Task: estimate the DFT-r2SCAN result for an antimony atom occupying a niobium lattice site in ordered ZrTa0.5Nb0.5N2 [Pmm2] (1 in every 4 substituted).
Answer: density of states within about 0.4 eV of the Fermi level 0.335 states/eV per atom

Task: estimate the DFT-PBEsol result for an antimony atom occupying a silicon lattice site (site 2 of 6) in ordered Sn0.2Ge0.2Si0.6 [R3m] (1 in every 18 substituted) (remark: doubtful: it relaxed to a cell whose proportions differ from the given one's by over 8%).
Answer: density of states within about 0.4 eV of the Fermi level 0.141 states/eV per atom

Task: estimate the DFT-PBE result for a zinc atom occupying a copper lattice site (site 2 of 2) in famatinite-type Cu3AsSe4 (Zn doping level: 16.7%).
Answer: density of states within about 0.4 eV of the Fermi level 0.430 states/eV per atom

Task: estimate the SCAN result for hexagonal HfB2.
Answer: density of states within about 0.4 eV of the Fermi level 0.080 states/eV per atom

Task: estimate the DFT-PBE result for fcc In.
Answer: density of states within about 0.4 eV of the Fermi level 0.476 states/eV per atom

Q: What does DFT-PBEsol give for a neutral zirconium-on-indium antisite in InZr2C MAX phase [P63/mmc] (periodic cell with 32 atoms)?
A: The density of states within about 0.4 eV of the Fermi level is 0.462 states/eV per atom.

Task: estimate the DFT (LDA) result for neutral interstitial oxygen in face-centered cubic Cu (periodic cell with 27 atoms).
Answer: density of states within about 0.4 eV of the Fermi level 0.284 states/eV per atom

Q: What does DFT-PBE give for Au2Ag7Sn3 [Amm2]?
A: The density of states within about 0.4 eV of the Fermi level is 0.284 states/eV per atom.